formula	symmetry	functional	calculated bandgap energy [eV]
Li3ScF6	P321	DFT-r2SCAN	7.44
NaNbSeS	P3m1	DFT-HSE06	0.92